| formula | space group | system | functional | remark | result |
|---|---|---|---|---|---|
| NbLaPb2O6 | I4/m, no. 87 | lattice parameters set to Ba2LaNbO6 values | DFT-r2SCAN | - | computed direct band gap 2.295 eV |
| Sn2HfS6 | R-3, no. 148 | under an applied pressure of 1 GPa | DD-r2SCANH | - | computed direct band gap 2.111 eV |
| WTiBaO6 | P312, no. 149 | - | DFT-HSE06 | - | computed direct band gap 4.794 eV; directionally averaged hole effective mass (harmonic mean) 1.034 m_e; polycrystalline shear modulus in the Voigt-Reuss-Hill approximation 39.16 GPa; E_Hill 103.8 GPa; elastic constant C11 222.0 GPa; elastic constant C12 115.8 GPa |
| magnesium iron hexahydride (Mg2FeH6) | Fm-3m, no. 225 | under an applied pressure of 5 GPa | B3LYP | - | computed direct band gap 4.632 eV |
| In3GaSbAs3 | Amm2 | - | r2SCAN+rVV10 | doubtful: the gap is so narrow that the bands may be crossed or inverted | computed direct band gap 0.120 eV |
| InSCl | R3m, no. 160 | - | HSE06+D3(BJ) | - | computed direct band gap 3.162 eV |
| KIrTe2 | P-3m1 | - | PBEsol+SOC | - | computed direct band gap 0.788 eV |
| GeN2 | Pa-3, no. 205 | lattice parameters set to SiN2 values | HSE12s | - | computed direct band gap 6.952 eV |
| AgAuCl6 | R-3, no. 148 | -1.5% biaxial (0001) strain at constant perpendicular cell length | DD-PBE0 | doubtful: the step to a band edge, which was taken from another method's bands, may not hold here | computed direct band gap 1.276 eV |
| Al3GaO4 | P1 | +1.2% uniaxial strain along [001] | GW (G₀W₀@HSE06) | - | computed direct band gap 4.876 eV |
| ordered Si0.5Ge0.5 | C2/m, no. 12 | - | HISS | - | computed direct band gap 1.692 eV |
| WSTe | P-3m1 | +2.4% biaxial strain in the (0001) plane | LDA (VWN) | doubtful: the gap is so narrow that the bands may be crossed or inverted | computed direct band gap 1.215 eV |
| Bi3Sr6IBr2 | C2/m, no. 12 | ε_biax = +1.5% in the (001) plane | DFT-HSE06 | - | computed direct band gap 1.336 eV; E(ε) − E(0) 2.549 meV/atom; average in-plane stress (tensile positive) 0.679 GPa |
| K2H6PbO6 | R-3 | - | Hartree-Fock | - | computed direct band gap 11.89 eV |
| SnBrI3 | P21 | - | HSE06+D3(BJ) | - | computed direct band gap 2.778 eV |
| Cs2SeI4 | I4/mmm, no. 139 | ε_biax = -2.4% in the (001) plane | WC | - | computed direct band gap 1.525 eV |